Simulation summary

MoVCu₂Ge₄ in P4mm / DFT-PBEsol / E_f -0.1 eV/atom
NaAgF₂ in P6₃/mmc / PET-MAD-S 1.6 (machine-learned potential) / E_f -2.1 eV/atom